According to rev-vdW-DF2, SiHF2* → SiF2* + H* on Mo(111) has a Si-H distance in the transition state (breaking bond) of 1.82 Å, a magnitude of the transition state's imaginary frequency (rigid slab) of 531 cm-1, a net Bader charge on the adsorbate in the transition state of -0.93 e and a zero-point correction to the forward barrier of -0.06 eV. According to PBEsol on HSE06 geometries, Si_Ga-V_Zn in IGZO (P2/m) (Ga and Zn ordered in rows, charge 0, spin 1/2, about C1 symmetry, nucleus: Ga with 4 O at 1.83 to 1.88 Å, 2.45 Å from the atom with the most spin) (remark: this charge is never the stable one) has a quadrupole coupling eQVzz/h of ⁶⁹Ga of -16.0 MHz and a net spin on the atom (in its Voronoi cell) of -0.003 electrons. At the rev-vdW-DF2 level, the elementary step *O2 → 2 *O on Ru(0001) in the presence of 1.9 adsorbed EtCp per nm² (1.59 nm² of surface per periodic cell) (remark: this method missed its lab check on clean surfaces' barriers; no saddle, as the path falls straight to the products; the top lies below the separated reactants or products) shows an energy of the proposed path's top above the separately adsorbed products of 3.33 eV. According to ωB97M-V//ωB97X-D3(BJ), the gas-phase dissociative electron attachment e⁻ + Ta(iPr)Cl4 → TaCl4 + iPr⁻ (remark: not checked against measurements) has a thermochemical threshold energy at 0 K of 2.31 eV. According to HSE06-D3(BJ)//r2SCAN+rVV10, the etch step (*Si)GeH2(OH) → *SiH + GeH(OH)(g) (GeH(OH) leaving) on Si(111), with one H on each top Si atom (1.15 nm² cell) (remark: not checked against measurements) has a reaction energy (to the adsorbed products, before desorption) of 1.11 eV. At the r2SCAN+rVV10 level, the band of the Al-N stretch of NH bonded to Al and N (mixed with the skeletal bend at NH2 bonded to Al and N; one mode per cell) at the reacting site after the step N2H4(g) → N2H3* + H* (at two bonded surface atoms (bare Al and bare N)) on clean AlN(10-10) (cell covering 1.2 square nanometres) (remark: not checked against measurements; the product may have lower forms) shows an infrared intensity (per cell, field normal to the surface) of 5.8 km/mol. At the r2SCAN+rVV10//rev-vdW-DF2 level, the reaction SiH4* + Cl* → SiH3* + HCl* on Si-terminated tetragonal WSi2(112) (remark: the same calculation in rev-vdW-DF2 missed its lab check) shows an activation barrier from the separately adsorbed reactants of 1.55 eV. At the DFT-r2SCAN level, 1/2[1-10](111) slip in zinc telluride (F-43m) (shuffle set, p = 10×10²⁰ cm⁻³) (remark: not checked against measurements) shows a unstable stacking fault energy (relaxed only along the normal) of 721 mJ/m², a fraction of the slip at the energy's maximum (relaxed only along the normal) of 0.5 and a greatest restoring stress (relaxed only along the normal) of 5.77 GPa. At the DFT-PBEsol level, wurtzite Ga0.75Sc0.25N alloyed with Gd at 2.08% of the cation sites (zero stress, one Ga35Sc12GdN48 SQS supercell, best unconstrained minimum-energy path found for switching 48 f.u.) (remark: not checked against measurements) shows a switching barrier of 87.7 meV per formula unit. At the ωB97M-V with measured sublimation enthalpies and rev-vdW-DF2's formation energy of the solid level, the reaction NiCp(NO)(g) + 2 SiH3CH3(g) → NiSi2(s) + 1/3 CpH(g) + 2/3 C2H2(g) + HCN(g) + CO(g) + 10/3 H2(g) + 2 CH3(g) (remark: this method missed its lab check) shows a reaction enthalpy at 298 K of 2.44 eV. According to binary-encounter-Bethe (BEB) theory on Hartree-Fock orbitals with an ωB97M-V threshold, gaseous Ni(allyl)2 (name: bis(allyl)nickel) (remark: not checked against measurements; Hartree-Fock's electronic state may differ from DFT's) has a peak total electron-impact ionization cross section of 17.2 Å² and an electron energy at the peak of the ionization cross section of 80 eV. At the RPBE ΔSCF on r2SCAN+rVV10 geometries level, a surface W atom (bonded to 10 W, and to Cl and Mo of the adsorbate; level with the adsorbate-free surface's top heavy atom; one of 2 alike) beside reacted MoO2Cl2 (split into ClMoO2 (on W) and Cl (on W)) on bare W(110) (coverage 0.88 per nm²) (remark: its lab check passed, but had no case like this; other products may be lower) shows a core-level W 4f7/2 binding energy (from the Fermi level, calibrated to one measured line) of 31.15 eV and a core-level W 4f7/2 binding-energy shift (relative to the substrate's own line) of -0.24 eV. According to scalar-relativistic r2SCAN, the B–Co pair (neutral atoms, isolated) (lowest-lying state found, taken as positive with the positive pole at Co) has a dipole moment (0.35 Å apart) of -4.15 D, a dipole moment (0.4 Å apart) of -1.34 D, a dipole moment (0.45 Å apart) of -1.67 D, a dipole moment (0.5 Å apart) of -1.97 D, a dipole moment (0.6 Å apart) of -2.13 D and a dipole moment (0.7 Å apart) of -1.30 D. At the DFT-r2SCAN level, the N_i defect in m-hafnium oxide (M_tot = 1 μ_B at q = +2, M_tot = 0 μ_B at q = +1) (remark: the host also self-traps holes; such energies were too low in their lab check) shows a vertical photoionization energy (hole release from charge +2) of 3.19 eV. At the ωB97M-V//ωB97X-D3(BJ) level, gaseous SnMe(OMe)2⁺ (cation of: dimethoxo(methyl)tin) shows a ground-state spin multiplicity of 1. According to rev-vdW-DF2, the reaction BHCl* → BH* + Cl* on Co(0001) (remark: not checked against measurements) has a reaction energy (each species adsorbed separately) of -0.28 eV. At the B2GP-PLYP-D3(BJ)//ωB97X-D3(BJ) level, the gas-phase dissociation Si2Cl6 → SiCl3 + SiCl3 (remark: not checked against measurements) shows a bond dissociation energy at 0 K of 3.30 eV. According to B3LYP-D4/C-PCM, aqueous Si(OH)3-OAl(OH)3⁻ (starting structure, before any attack on the bond at the dash) (remark: continuum solvation is poor at so high a charge) has a Si-O distance (bond to the leaving group) of 1.606 Å. According to r2SCAN+rVV10, Ta(NtBu)(NEt2)3 adsorbed on Ge(100)-(2×1), with one Cl on each dimer atom (molecular adsorbate, areal density 0.39 nm⁻²) (remark: not checked against measurements; the gap nearly closes, so it's sensitive to the cell and method) has an adsorption energy (negative if bound) of -0.75 eV. According to DFT-r2SCAN, chlorine hopping between interstitial positions in titanium disilicide (Fddd) (resting state: Cl_Si + kicked-out Si, values at the highest TS for 3D diffusion, Cl coordination: 4 Si + 4 Ti, off-lattice host Si) has a vibrational energy ħω of Cl in the fixed host (lower of two modes across the path) of 30 meV and a vibrational energy ħω of Cl in the fixed host (higher of two modes across the path) of 34 meV. At the r2SCAN+rVV10//rev-vdW-DF2 level, the reaction Ru(CH3C(CH2)C(CH2)CH2)* → Ru* + CH3C(CH2)C(CH2)CH2* on Ru/Si-terminated CsCl-type RuSi(110) (remark: the same calculation in rev-vdW-DF2 missed its lab check; a much lower path may exist; DFT didn't follow the whole path) shows an activation barrier from the adsorbed reactant of 3.13 eV. At the rev-vdW-DF2 level, the band of the O-H stretch of hydrogen-bonded OH bonded to Si (the highest in wavenumber of 3 such; one mode per cell) at the reacting site after the step O-H* + Si(nPr)(OMe)3 → O-Si(nPr)(OMe)2* + MeOH on α-cristobalite SiO2(101) with 4.9 single silanols per nm² (1.6 nm² cell) (remark: not checked against measurements; the product may have lower forms) shows an infrared intensity (per cell, field normal to the surface) of 10 km/mol. According to DD-PBE0 on HSE06 geometries, the Y_Si defect in β-silicon nitride (P63/m) (charge 0, spin 1/2, about Cs symmetry, nucleus: Si with 4 N at 1.73 to 1.75 Å, 3.32 Å from the atom with the most spin, mean of 4 alike) has a net spin on the atom (in its Voronoi cell) of 0.000 electrons. According to RPBE//rev-vdW-DF2, the reaction Ir(C2H4)2(acac)* → Ir(CH3C(O)CC(CH3)O)(C2H4)2* + H* on Ir(111) (acac: acetylacetonate) (remark: this method puts whole depositions too far uphill) has a reaction energy (each species adsorbed separately) of -0.49 eV.